DFT results

Calculations on orthorhombic CaAg2F4 (space group Cmmm) with r²SCAN yield an EFG Vzz (Ag) of 2.52 ×10²¹ V/m², an electric field gradient asymmetry η at the silver nucleus of 0.21, an EFG Vzz (Ca) of 2.87 ×10²¹ V/m², an electric field gradient asymmetry η at the calcium nucleus of 0.70, an absolute value of the nuclear quadrupole coupling constant of calcium of 2.83 MHz and a highest Ca NQR frequency of 0.575 MHz.
Calculations on orthorhombic Zr3Co2Zn9 (space group Immm) with r²SCAN yield a ⟨q_Bader⟩(Zr) of 1.47 e, a ⟨q_Bader⟩(Co) of -0.47 e and a ⟨q_Bader⟩(Zn) of -0.38 e.